Calculated properties

With r2SCAN, we obtain for Be4Ni3Co (space group Cmmm, No. 65) a bulk modulus of 204 GPa. With r2SCAN, we obtain for Gd3La13O23 (space group P3m1, No. 156) a bulk modulus of 120 GPa. In the lab, Ge (Fd-3m) shows a bulk modulus of 77.2 GPa (isothermal). With r2SCAN, we obtain for Ge (space group Ia-3) a bulk modulus of 67 GPa. Calculations on Bi2Ti2Ba (space group I4/mmm, No. 139) with r2SCAN yield a bulk modulus of 43 GPa. With r2SCAN, we obtain for FeCu6O8 (space group Fm-3m, No. 225) a bulk modulus of 155 GPa. Calculations on NbAlZnMgO6 (space group R3, No. 146) with PBEsol yield a bulk modulus of 201 GPa. With r²SCAN+U, we obtain for Mn2Gd2O7 (space group Fd-3m, No. 227) a bulk modulus of 200 GPa. Calculations on Au2Pd (space group Immm, No. 71) with r2SCAN yield a bulk modulus of 165 GPa.